Relaxed structures from a DFT study of HCOO adsorbed on Ru(0001) precovered with 1.3 (Cp) per nm²

They can include metastable forms and reference structures, such as a clean host or a free molecule. Learned potentials proposed many of the starting structures, and made any amorphous part.

A slab (C11H11O2Ru100), relaxed in rev-vdW-DF2 with the first 50 atoms held:
124
Lattice="13.5531 0 0 -6.7765 11.7373 0 0 0 22.5" pbc="T T F"
Ru 0 1.565 6
Ru 2.711 1.565 6
Ru 5.421 1.565 6
Ru 8.132 1.565 6
Ru 10.842 1.565 6
Ru -1.355 3.912 6
Ru 1.355 3.912 6
Ru 4.066 3.912 6
Ru 6.777 3.912 6
Ru 9.487 3.912 6
Ru -2.711 6.26 6
Ru 0 6.26 6
Ru 2.711 6.26 6
Ru 5.421 6.26 6
Ru 8.132 6.26 6
Ru -4.066 8.607 6
Ru -1.355 8.607 6
Ru 1.355 8.607 6
Ru 4.066 8.607 6
Ru 6.776 8.607 6
Ru -5.421 10.955 6
Ru -2.711 10.955 6
Ru 0 10.955 6
Ru 2.711 10.955 6
Ru 5.421 10.955 6
Ru 1.355 0.782 8.138
Ru 4.066 0.782 8.138
Ru 6.777 0.782 8.138
Ru 9.487 0.782 8.138
Ru 12.198 0.782 8.138
Ru 0 3.13 8.138
Ru 2.711 3.13 8.138
Ru 5.421 3.13 8.138
Ru 8.132 3.13 8.138
Ru 10.843 3.13 8.138
Ru -1.355 5.477 8.138
Ru 1.355 5.477 8.138
Ru 4.066 5.477 8.138
Ru 6.777 5.477 8.138
Ru 9.487 5.477 8.138
Ru -2.711 7.825 8.138
Ru 0 7.825 8.138
Ru 2.711 7.825 8.138
Ru 5.421 7.825 8.138
Ru 8.132 7.825 8.138
Ru -4.066 10.172 8.138
Ru -1.355 10.172 8.138
Ru 1.355 10.172 8.138
Ru 4.066 10.172 8.138
Ru 6.777 10.172 8.138
Ru 1.35 8.604 10.241
Ru -0.004 1.566 10.284
Ru 2.711 1.568 10.267
Ru 5.431 1.57 10.28
Ru 8.136 1.569 10.283
Ru 10.844 1.566 10.276
Ru -1.359 3.914 10.271
Ru 1.354 3.914 10.278
Ru 4.073 3.912 10.283
Ru 6.778 3.915 10.277
Ru 9.489 3.916 10.277
Ru -2.711 6.256 10.281
Ru 0 6.253 10.278
Ru 2.715 6.259 10.282
Ru 5.417 6.261 10.281
Ru 8.137 6.259 10.282
Ru -4.067 8.604 10.264
Ru -1.361 8.606 10.272
Ru 4.064 8.607 10.263
Ru 6.779 8.61 10.27
Ru -5.421 10.945 10.269
Ru -2.721 10.954 10.258
Ru 0.004 10.961 10.277
Ru 2.715 10.954 10.268
Ru 5.422 10.954 10.28
Ru 1.316 0.8 12.319
Ru 6.813 0.817 12.327
Ru 9.488 0.815 12.33
Ru 12.219 0.799 12.333
Ru -0.002 3.132 12.343
Ru 2.657 3.123 12.315
Ru 8.154 3.136 12.338
Ru 10.841 3.129 12.34
Ru -1.342 5.478 12.341
Ru 1.327 5.455 12.329
Ru 6.83 5.505 12.32
Ru 9.492 5.479 12.346
Ru -2.716 7.779 12.326
Ru -0.021 7.79 12.326
Ru 5.466 7.831 12.325
Ru 8.117 7.819 12.334
Ru -1.361 10.163 12.331
Ru 6.79 10.168 12.329
Ru 4.052 0.782 12.358
Ru 5.429 3.144 12.374
Ru 4.07 5.459 12.373
Ru 2.707 7.825 12.356
Ru -4.074 10.166 12.429
Ru 1.374 10.181 12.363
Ru 4.093 10.188 12.427
C 5.037 0.026 14.434
C 1.702 8.82 14.439
C 3.669 0.47 14.505
O 5.292 3.28 14.49
O 4.222 5.28 14.491
C 3.005 8.184 14.476
C 3.999 9.269 14.53
C -3.101 9.853 14.527
C -1.701 10.302 14.457
C 1.86 10.262 14.485
C 3.312 10.525 14.537
C -3.956 11.001 14.552
H 5.878 0.666 14.725
H 0.787 8.298 14.737
H 3.373 1.421 14.946
H 3.177 7.209 14.936
H -3.387 8.87 14.904
H 5.007 9.125 14.921
H 3.729 11.446 14.946
H -0.915 9.761 14.988
H 1.144 10.916 14.988
H -4.962 11.004 14.972
C 4.766 4.285 15.054
H 4.782 4.293 16.16

A slab (C11H11O2Ru100), relaxed in rev-vdW-DF2 with the first 50 atoms held:
124
Lattice="13.5531 0 0 -6.7765 11.7373 0 0 0 22.5" pbc="T T F"
Ru 0 1.565 6
Ru 2.711 1.565 6
Ru 5.421 1.565 6
Ru 8.132 1.565 6
Ru 10.842 1.565 6
Ru -1.355 3.912 6
Ru 1.355 3.912 6
Ru 4.066 3.912 6
Ru 6.777 3.912 6
Ru 9.487 3.912 6
Ru -2.711 6.26 6
Ru 0 6.26 6
Ru 2.711 6.26 6
Ru 5.421 6.26 6
Ru 8.132 6.26 6
Ru -4.066 8.607 6
Ru -1.355 8.607 6
Ru 1.355 8.607 6
Ru 4.066 8.607 6
Ru 6.776 8.607 6
Ru -5.421 10.955 6
Ru -2.711 10.955 6
Ru 0 10.955 6
Ru 2.711 10.955 6
Ru 5.421 10.955 6
Ru 1.355 0.782 8.138
Ru 4.066 0.782 8.138
Ru 6.777 0.782 8.138
Ru 9.487 0.782 8.138
Ru 12.198 0.782 8.138
Ru 0 3.13 8.138
Ru 2.711 3.13 8.138
Ru 5.421 3.13 8.138
Ru 8.132 3.13 8.138
Ru 10.843 3.13 8.138
Ru -1.355 5.477 8.138
Ru 1.355 5.477 8.138
Ru 4.066 5.477 8.138
Ru 6.777 5.477 8.138
Ru 9.487 5.477 8.138
Ru -2.711 7.825 8.138
Ru 0 7.825 8.138
Ru 2.711 7.825 8.138
Ru 5.421 7.825 8.138
Ru 8.132 7.825 8.138
Ru -4.066 10.172 8.138
Ru -1.355 10.172 8.138
Ru 1.355 10.172 8.138
Ru 4.066 10.172 8.138
Ru 6.777 10.172 8.138
Ru 4.072 8.607 10.247
Ru -0.008 1.565 10.271
Ru 2.71 1.568 10.268
Ru 5.419 1.566 10.277
Ru 8.131 1.568 10.272
Ru 10.847 1.562 10.268
Ru -1.36 3.909 10.268
Ru 1.354 3.907 10.281
Ru 4.064 3.908 10.29
Ru 6.767 3.914 10.272
Ru 9.493 3.917 10.258
Ru -2.718 6.257 10.271
Ru -0.003 6.258 10.287
Ru 2.708 6.26 10.277
Ru 5.415 6.263 10.291
Ru 8.128 6.264 10.269
Ru -4.067 8.61 10.262
Ru -1.362 8.611 10.275
Ru 1.348 8.61 10.255
Ru 6.78 8.612 10.278
Ru -5.417 10.954 10.276
Ru -2.717 10.959 10.28
Ru -0.003 10.955 10.284
Ru 2.71 10.951 10.286
Ru 5.422 10.958 10.281
Ru 1.352 0.786 12.341
Ru 4.058 0.763 12.333
Ru 6.751 0.77 12.322
Ru 9.496 0.777 12.315
Ru 12.24 0.789 12.33
Ru 0.011 3.123 12.339
Ru 2.664 3.103 12.322
Ru 8.133 3.119 12.335
Ru -1.317 5.489 12.324
Ru 1.328 5.457 12.325
Ru 6.783 5.535 12.32
Ru -2.706 7.843 12.33
Ru -0.04 7.818 12.328
Ru 2.695 7.829 12.329
Ru 5.473 7.831 12.334
Ru 8.131 7.862 12.335
Ru -4.063 10.17 12.344
Ru -1.382 10.182 12.334
Ru 6.809 10.182 12.333
Ru 5.398 3.124 12.379
Ru 10.849 3.124 12.434
Ru 4.059 5.462 12.367
Ru 9.502 5.495 12.374
Ru 1.34 10.185 12.427
Ru 4.082 10.181 12.391
C 8.443 4.585 14.435
C 9.901 2.754 14.53
C 8.479 3.132 14.47
O 5.287 3.324 14.495
C 9.79 5.109 14.507
O 4.151 5.291 14.487
C 2.619 8.181 14.459
C 3.857 8.953 14.455
C 1.523 9.159 14.506
C 3.551 10.362 14.516
C 2.075 10.485 14.537
C 10.698 3.947 14.555
H 7.561 5.168 14.724
H 4.816 8.53 14.771
H 10.243 1.797 14.928
H 7.686 2.551 14.946
H 2.56 7.206 14.946
H 0.526 8.909 14.875
H -1.853 3.998 14.98
H 10.028 6.058 14.988
H 4.212 11.085 14.997
H 1.559 11.335 14.986
C 4.716 4.307 15.052
H 4.708 4.307 16.16

A slab (C11H11O2Ru100), relaxed in rev-vdW-DF2 with the first 50 atoms held:
124
Lattice="13.5531 0 0 -6.7765 11.7373 0 0 0 22.5" pbc="T T F"
Ru 0 1.565 6
Ru 2.711 1.565 6
Ru 5.421 1.565 6
Ru 8.132 1.565 6
Ru 10.842 1.565 6
Ru -1.355 3.912 6
Ru 1.355 3.912 6
Ru 4.066 3.912 6
Ru 6.777 3.912 6
Ru 9.487 3.912 6
Ru -2.711 6.26 6
Ru 0 6.26 6
Ru 2.711 6.26 6
Ru 5.421 6.26 6
Ru 8.132 6.26 6
Ru -4.066 8.607 6
Ru -1.355 8.607 6
Ru 1.355 8.607 6
Ru 4.066 8.607 6
Ru 6.776 8.607 6
Ru -5.421 10.955 6
Ru -2.711 10.955 6
Ru 0 10.955 6
Ru 2.711 10.955 6
Ru 5.421 10.955 6
Ru 1.355 0.782 8.138
Ru 4.066 0.782 8.138
Ru 6.777 0.782 8.138
Ru 9.487 0.782 8.138
Ru 12.198 0.782 8.138
Ru 0 3.13 8.138
Ru 2.711 3.13 8.138
Ru 5.421 3.13 8.138
Ru 8.132 3.13 8.138
Ru 10.843 3.13 8.138
Ru -1.355 5.477 8.138
Ru 1.355 5.477 8.138
Ru 4.066 5.477 8.138
Ru 6.777 5.477 8.138
Ru 9.487 5.477 8.138
Ru -2.711 7.825 8.138
Ru 0 7.825 8.138
Ru 2.711 7.825 8.138
Ru 5.421 7.825 8.138
Ru 8.132 7.825 8.138
Ru -4.066 10.172 8.138
Ru -1.355 10.172 8.138
Ru 1.355 10.172 8.138
Ru 4.066 10.172 8.138
Ru 6.777 10.172 8.138
Ru 2.71 10.951 10.25
Ru -0.003 1.563 10.29
Ru 2.708 1.559 10.264
Ru 5.416 1.564 10.26
Ru 8.131 1.571 10.264
Ru 10.843 1.569 10.251
Ru -1.352 3.911 10.279
Ru 1.355 3.921 10.298
Ru 4.071 3.91 10.27
Ru 6.786 3.919 10.271
Ru 9.491 3.917 10.287
Ru -2.711 6.265 10.277
Ru 0.005 6.261 10.276
Ru 2.709 6.265 10.285
Ru 5.427 6.259 10.273
Ru 8.132 6.265 10.276
Ru -4.063 8.606 10.275
Ru -1.357 8.603 10.286
Ru 1.357 8.604 10.272
Ru 4.064 8.609 10.281
Ru 6.778 8.607 10.273
Ru -5.415 10.957 10.273
Ru -2.711 10.95 10.266
Ru -0.003 10.957 10.278
Ru 5.417 10.95 10.271
Ru 1.379 0.75 12.317
Ru 6.769 0.767 12.343
Ru 9.498 0.787 12.34
Ru 2.725 3.114 12.301
Ru 8.161 3.178 12.33
Ru 10.827 3.163 12.329
Ru -1.401 5.503 12.322
Ru 4.092 5.5 12.321
Ru 6.784 5.511 12.34
Ru 9.484 5.478 12.343
Ru -2.712 7.824 12.345
Ru 0.002 7.841 12.335
Ru 2.715 7.818 12.332
Ru 5.429 7.798 12.331
Ru 8.139 7.824 12.34
Ru -1.361 10.126 12.325
Ru 1.341 10.137 12.328
Ru -4.082 10.161 12.337
Ru 6.809 10.152 12.322
Ru 4.058 0.771 12.437
Ru 12.217 0.774 12.389
Ru 0.023 3.138 12.368
Ru 5.421 3.147 12.376
Ru 1.361 5.482 12.381
Ru 4.071 10.155 12.417
C 6.407 2.272 14.447
C 12.211 0.095 14.518
C 4.911 0.461 14.53
C 9.905 0.63 14.457
C 6.343 0.814 14.464
C 11.269 1.176 14.471
C 5.07 2.815 14.513
O 0.161 3.278 14.489
O 1.3 5.244 14.496
C 4.669 10.567 14.532
C 3.273 10.907 14.5
C 4.141 1.67 14.551
H 7.294 2.84 14.746
H 11.508 2.189 14.803
H 13.211 0.189 14.943
H 2.483 10.24 14.855
H -2.216 11.248 14.934
H 7.091 0.213 14.985
H 9.103 1.136 15
H 3.135 1.741 14.968
H 4.842 3.775 14.98
H 5.054 9.649 14.977
C 0.731 4.262 15.053
H 0.73 4.258 16.16
